crystal, symmetry, system, functional, remark, result
BiNiBa2O6, Fm-3m, "substitutional Ge impurity at the Ni site, sublattice concentration 1/4", LDA, -, electronic DOS in a window of about ±0.4 eV centered on the Fermi energy 0.574 states/eV per atom
ordered Ga0.75Al0.25Sb, Pm, "substitutional Ni impurity at the Al site, sublattice concentration 1/4", r²SCAN+rVV10, "doubtful: the moment doesn't fit the electron count, so bands are partly filled on this k-mesh", total magnetic moment per cell 1.37 μB; maximum atom-resolved spin moment 0.839 μB